Task: estimate the r2SCAN+SOC result for Pb3Ge2Sn in P3m1 (remark: doubtful: it relaxed to a cell whose proportions differ from the given one's by over 8%).
Answer: E$_{f}$ 0.2 eV/atom

Task: estimate the r2SCAN+SOC result for ordered BaMg$_{0.75}$Zn$_{0.25}$Ge in No. 121.
Answer: mean density of states in a window of roughly ±0.4 eV centred on E$_{F}$ 0.124 states/eV per atom

Task: estimate the HSE12 result for BiPtEr in No. 216.
Answer: magnetization M 1.0 μB per atom

Task: estimate the r2SCAN meta-GGA result for Co$_{6}$VMnSi$_{4}$ in No. 12.
Answer: mean density of states in a window of roughly ±0.4 eV centred on E$_{F}$ 0.298 states/eV per atom, spin polarisation near the Fermi level 90.55 % and largest local magnetic moment (spin contribution) 3.410 μ_B

Q: What does DFT (PBEsol) give for PdRb$_{2}$F$_{5}$ in No. 123 (+1.2% (100) biaxial strain)?
A: The mean density of states in a window of roughly ±0.2 eV centred on E$_{F}$ is 0.070 states/eV per atom, the strain energy E$_{s}$ is 1.331 meV/atom and the half-trace of the in-plane stress tensor (compression negative) is 0.895 GPa.

Task: estimate the HSE06 hybrid DFT result for Al$_{4}$CuAg$_{3}$ in No. 123.
Answer: mean density of states in a window of roughly ±0.2 eV centred on E$_{F}$ 0.280 states/eV per atom

Q: What does DFT (PBEsol) give for RbZnSb in P-6m2?
A: The E$_{f}$ is -0.4 eV/atom.

Task: estimate the r2SCAN meta-GGA result for SnSi3 in R-3m.
Answer: lattice parameter a 4.046 Å, lattice parameter c 39.84 Å, ρ 3.580 g/cc, mean nearest-neighbour distance 2.416 Å, d$_{min}$(Si–first shell) 2.346 Å and longest center-to-vertex distance in the Si coordination polyhedron 2.605 Å

Q: What does r2SCAN meta-GGA give for BaPdInZn2 in I4mm?
A: The mean density of states in a window of roughly ±0.2 eV centred on E$_{F}$ is 0.534 states/eV per atom, the free-carrier plasma energy averaged over all directions is 3.876 eV, the in-plane Drude plasma frequency is 3.965 eV, the c-axis Drude plasma frequency is 3.691 eV, the ρ$_{0λ}$ averaged over transport directions is 21.91 10⁻¹⁶ Ω m² and the ab-plane ρ × λ is 22.29 10⁻¹⁶ Ω m².

Task: estimate the r2SCAN meta-GGA result for Cu$_{2}$SrO$_{2}$ in No. 141 (uniaxially strained by -2% along [001]).
Answer: strain energy E$_{s}$ 2.610 meV/atom and tension-positive uniaxial stress -2.867 GPa

Task: estimate the r2SCAN+SOC result for Ti3Ru2Au in P4/mmm.
Answer: E$_{f}$ -0.7 eV/atom

Task: estimate the DFT (PBEsol) result for Hg$_{2}$MgSeTe$_{2}$ in No. 156.
Answer: E$_{f}$ -0.4 eV/atom

Q: What does SevenNet-0 (machine-learned potential) give for Al$_{3}$NiRu$_{2}$ in No. 164 (+4.5% biaxial strain parallel to (0001), zero out-of-plane strain)?
A: The strain energy E$_{s}$ is 63.25 meV/atom and the half-trace of the in-plane stress tensor (compression negative) is 15.48 GPa.

Task: estimate the r2SCAN meta-GGA result for Zn$_{4}$PbS$_{4}$Te in No. 160.
Answer: E$_{f}$ -0.7 eV/atom

Task: estimate the r2SCAN meta-GGA result for Ga$_{2}$InN$_{3}$ in No. 119 (uniaxially strained by +1.5% along [001]).
Answer: strain energy E$_{s}$ 1.310 meV/atom and tension-positive uniaxial stress 2.317 GPa

Q: What does rVV10 give for GaTlSSe in No. 186 (+2.4% (0001) biaxial strain)?
A: The strain energy E$_{s}$ is 6.603 meV/atom and the half-trace of the in-plane stress tensor (compression negative) is 1.549 GPa.

Task: estimate the vdW-DF3-opt2 result for GaTiCa in No. 129.
Answer: V/N 22 A^3/atom

Q: What does PET-OMAD-S (machine-learned potential) give for TlInS2 in R3m?
A: The E$_{f}$ is -0.5 eV/atom.

Task: estimate the HSEsol result for PbRh$_{5}$CoMo in No. 47 (same cell size and shape as MoCoRh$_{5}$Ga).
Answer: theoretical band gap E$_{g}$ 0.0 eV

Task: estimate the rVV10 result for Pd$_{5}$Pt in No. 187.
Answer: V/N 16 A^3/atom

Task: estimate the PET-OMat-S (machine-learned potential) result for BiYRb$_{2}$Te$_{4}$ in No. 10.
Answer: B$_{0}$ 26 GPa

Q: What does r2SCAN meta-GGA give for ZnGdPtGe2 in I-4m2?
A: The V/N is 18 A^3/atom.

Q: What does WC give for ordered CaSe$_{0.8}$Te$_{0.2}$ in No. 87 (-2% (001) biaxial strain)?
A: The V/N is 26 A^3/atom.

Task: estimate the DFT-LDA result for BiMg$_{2}$SbO$_{6}$ in No. 148 (remark: doubtful: it includes the strain energy of another functional's geometry).
Answer: E$_{f}$ -2.3 eV/atom